Simulation summary

compound & space group & method & result \\
\hline
Pd2 Sc1 Si2 & P4/nmm & r2SCAN & mean Bader charge (Sc) 1.65 e; mean Bader charge (Pd) -1.20 e; mean Bader charge (Si) 0.38 e \\
NaGaS2 & I-42d & r2SCAN & mean Bader charge (Na) 0.87 e; mean Bader charge (Ga) 1.34 e; mean Bader charge (S) -1.10 e \\
Ge1 In2 Y5 & I4/mcm & r2SCAN & mean Bader charge (Y) 1.34 e; mean Bader charge (In) -2.04 e; mean Bader charge (Ge) -2.39 e \\
Ga1 In1 Sn2 Sr3 & Imm2 & r2SCAN & mean Bader charge (Sr) 1.36 e; mean Bader charge (In) -0.63 e; mean Bader charge (Ga) -0.69 e; mean Bader charge (Sn) -1.38 e \\
C₂₄H₄₂As₂Cl₂Pd & P1̄ & r2SCAN+rVV10 & mean Bader charge (Pd) 0.33 e; mean Bader charge (C) -0.11 e; mean Bader charge (As) 0.98 e; mean Bader charge (H) 0.04 e; mean Bader charge (Cl) -0.58 e \\
Au1 Eu1 In4 & Cmcm & r2SCAN & mean Bader charge (Eu) 1.27 e; mean Bader charge (Au) -1.23 e; mean Bader charge (In) -0.01 e \\
TlGeVTe3 & P21/m & r2SCAN+rVV10 & mean Bader charge (Tl) 0.50 e; mean Bader charge (Ge) 0.27 e; mean Bader charge (V) 1.16 e; mean Bader charge (Te) -0.64 e \\
Mo2 Ru3 V4 & P3̄m1 & r2SCAN & mean Bader charge (V) 0.93 e; mean Bader charge (Mo) -0.15 e; mean Bader charge (Ru) -1.13 e \\
B4 Hf1 Nb3 & Pmm2 & r2SCAN & mean Bader charge (Hf) 1.48 e; mean Bader charge (Nb) 1.01 e; mean Bader charge (B) -1.13 e \\
Al3 Cr1 V4 & Pmmm & r2SCAN & mean Bader charge (V) 0.25 e; mean Bader charge (Cr) -0.40 e; mean Bader charge (Al) -0.20 e \\
Co1 Pt2 Zr5 & Pbam & r2SCAN & mean Bader charge (Zr) 1.37 e; mean Bader charge (Co) -2.05 e; mean Bader charge (Pt) -2.39 e \\
Au1 Gd1 Pb1 Te3 & Cmcm & r2SCAN+rVV10 & mean Bader charge (Pb) 0.86 e; mean Bader charge (Gd) 1.72 e; mean Bader charge (Au) -0.46 e; mean Bader charge (Te) -0.71 e \\
La3 Ni4 & Immm & r2SCAN & mean Bader charge (La) 1.22 e; mean Bader charge (Ni) -0.92 e \\
Al1 Ir4 La2 Sn3 & P4̄m2 & r2SCAN & mean Bader charge (La) 1.64 e; mean Bader charge (Ir) -1.61 e; mean Bader charge (Al) 1.73 e; mean Bader charge (Sn) 0.47 e \\
UAuGa & P63/mmc & r2SCAN & mean Bader charge (U) 1.17 e; mean Bader charge (Au) -1.15 e; mean Bader charge (Ga) -0.02 e \\
ZrAg9 & C2/m & r2SCAN & mean Bader charge (Zr) 1.60 e; mean Bader charge (Ag) -0.18 e \\
Bi1 C1 Sc2 & R3̄m & r2SCAN & mean Bader charge (Sc) 1.63 e; mean Bader charge (C) -2.31 e; mean Bader charge (Bi) -0.95 e \\
Y2Sn3 & P-1 & r2SCAN & mean Bader charge (Y) 1.54 e; mean Bader charge (Sn) -1.02 e \\
Au5 Ca4 Sn3 & Cm & r2SCAN & mean Bader charge (Ca) 1.44 e; mean Bader charge (Au) -1.04 e; mean Bader charge (Sn) -0.18 e \\
Ag1 F4 Rb1 & I4/mcm & r2SCAN & mean Bader charge (Rb) 0.93 e; mean Bader charge (Ag) 1.53 e; mean Bader charge (F) -0.61 e \\
As2 K2 O8 Th1 & P2₁/c & r2SCAN & mean Bader charge (K) 0.88 e; mean Bader charge (Th) 2.89 e; mean Bader charge (As) 2.80 e; mean Bader charge (O) -1.28 e \\
Ga3 Hf2 Ni1 & Cm & r2SCAN & mean Bader charge (Hf) 1.44 e; mean Bader charge (Ni) -0.91 e; mean Bader charge (Ga) -0.66 e \\
C₈H₁₁N₃O₆S & P1̄ & r2SCAN+rVV10 & mean Bader charge (C) 0.48 e; mean Bader charge (H) 0.42 e; mean Bader charge (O) -1.32 e; mean Bader charge (N) -1.33 e; mean Bader charge (S) 3.39 e \\
L21 ScCu₂Al & - & r2SCAN & mean Bader charge (Sc) 1.50 e; mean Bader charge (Cu) -1.15 e; mean Bader charge (Al) 0.81 e \\
Rh5 Sb5 V4 & I4̄ & r2SCAN & mean Bader charge (V) 1.20 e; mean Bader charge (Rh) -1.08 e; mean Bader charge (Sb) 0.12 e \\
Al4 Sc1 Y1 & F4̄3m & r2SCAN & mean Bader charge (Y) 1.38 e; mean Bader charge (Sc) 1.35 e; mean Bader charge (Al) -0.68 e \\
NbMn3Pt12 & P4/mmm & r2SCAN & mean Bader charge (Nb) 1.75 e; mean Bader charge (Mn) 1.12 e; mean Bader charge (Pt) -0.43 e \\
Ba1 Fe2 In9 & P6/mmm & r2SCAN & mean Bader charge (Ba) 1.27 e; mean Bader charge (Fe) -0.22 e; mean Bader charge (In) -0.09 e \\
B3 Mn8 Sn2 & Pmmn & r2SCAN & mean Bader charge (Mn) 0.48 e; mean Bader charge (Sn) -0.55 e; mean Bader charge (B) -0.91 e \\
CsLi2Cu2Br6 & C2/m & r2SCAN+U+rVV10 & mean Bader charge (Cs) 0.84 e; mean Bader charge (Li) 0.91 e; mean Bader charge (Cu) 0.65 e; mean Bader charge (Br) -0.66 e \\
Ag3 Pd1 Sr2 & Pmm2 & r2SCAN & mean Bader charge (Sr) 1.40 e; mean Bader charge (Pd) -0.96 e; mean Bader charge (Ag) -0.62 e \\
C₂₆H₃₀O₁₉ & C2 & r2SCAN+rVV10 & mean Bader charge (C) 0.49 e; mean Bader charge (H) 0.33 e; mean Bader charge (O) -1.19 e \\